First-principles data

With GGA-PBE, we obtain for IrMoO5 in Amm2 an electronic density of states near the Fermi level (within about 0.4 eV) of 0.320 states/eV per atom. Calculations on InGa3SbP3 in R3m with r²SCAN yield a computed electronic band gap of 0.6 eV. With GGA-PBE, we obtain for a two-dimensional (2D) nanosheet of MoReSe4 in Cm (1 layer) (remark: doubtful: it includes the strain energy of another functional's geometry) an enthalpy of formation of -0.4 eV atom⁻¹. With GGA-PBE, we obtain for the (001) face of C49 TiSi2 in Cmcm (7.1 Å film) (remark: doubtful: it includes the strain energy of another functional's geometry) a specific surface energy of 1.7 J/m^2.